First-principles data

(01-11) NbBi4Y7Ca4S8 surface (P3m1) by RPBE => hydrogen adsorption energy calculated with the RPBE functional -0.11 eV
(0 2 1) CuRh7Ge8 surface (Cm) by RPBE => hydrogen adsorption energy calculated with the RPBE functional -0.23 eV
(1 7 1) Cu4Pt7Ti3 surface (Cmmm), slab: large by RPBE => hydrogen adsorption energy calculated with the RPBE functional -0.34 eV, RPBE-calculated adsorption energy E_ads for CO -1.20 eV, ΔE_H* − ΔE_CO* from RPBE 0.86 eV
(0 0 1) iron monoboride surface (Pccn), slab: large by RPBE => hydrogen adsorption energy calculated with the RPBE functional 0.19 eV
Co8Al7 (I4/mmm), (001) surface by RPBE => hydrogen adsorption energy calculated with the RPBE functional -0.41 eV, nitrogen adsorption energy calculated with the RPBE functional -1.15 eV, DFT-RPBE ΔΔE_ads(H − N) 0.74 eV
(10-11) Fe3MnSi4 surface (R3), slab: large by RPBE => hydrogen adsorption energy calculated with the RPBE functional -0.25 eV, sulfur adsorption energy calculated with the RPBE functional -1.33 eV, DFT-RPBE ΔΔE_ads(H − S) 1.08 eV
(3 0 1) Pt8Sc surface (I4/mmm), slab: large by RPBE => hydrogen adsorption energy calculated with the RPBE functional -0.48 eV, oxygen adsorption energy calculated with the RPBE functional 0.66 eV, DFT-RPBE ΔΔE_ads(H − O) -1.14 eV
(0 0 1) Mn13Ge2 surface (P-1) by RPBE (remark: relaxed again to a b axis 13% shorter than its try's) => hydrogen adsorption energy calculated with the RPBE functional -0.54 eV, sulfur adsorption energy calculated with the RPBE functional -2.15 eV, DFT-RPBE ΔΔE_ads(H − S) 1.60 eV
(0 0 1) Th5Mn2Ni2N9 surface (Immm) by RPBE => hydrogen adsorption energy calculated with the RPBE functional 0.23 eV
Ho3CoI3 (P21/m), (001) surface by RPBE (remark: relaxed again to a c axis 21% longer than its try's) => hydrogen adsorption energy calculated with the RPBE functional -0.59 eV
Fe9Zn (Cmmm), (001) surface by RPBE => hydrogen adsorption energy calculated with the RPBE functional -0.58 eV, nitrogen adsorption energy calculated with the RPBE functional -1.04 eV, DFT-RPBE ΔΔE_ads(H − N) 0.46 eV
B20 CoSi (P213), slab: large by RPBE => hydrogen adsorption energy calculated with the RPBE functional -0.06 eV, sulfur adsorption energy calculated with the RPBE functional -0.98 eV, DFT-RPBE ΔΔE_ads(H − S) 0.91 eV
(1 0 0) InCs3O3 surface (P21/c) by RPBE (remark: relaxed again to an a axis 6% longer than its try's) => hydrogen adsorption energy calculated with the RPBE functional -0.48 eV
(1 1 0) manganese distannide surface (I4/mcm), slab: large by RPBE => hydrogen adsorption energy calculated with the RPBE functional -0.20 eV, chlorine adsorption energy calculated with the RPBE functional -0.89 eV, DFT-RPBE ΔΔE_ads(H − Cl) 0.69 eV
(1 1 0) nickel disilicide surface (Fm-3m) by RPBE => hydrogen adsorption energy calculated with the RPBE functional 0.27 eV, RPBE-calculated adsorption energy E_ads for CO -0.93 eV, ΔE_H* − ΔE_CO* from RPBE 1.20 eV
(0 1 0) Cu2Pd6AsS surface (P2) by RPBE => hydrogen adsorption energy calculated with the RPBE functional -0.23 eV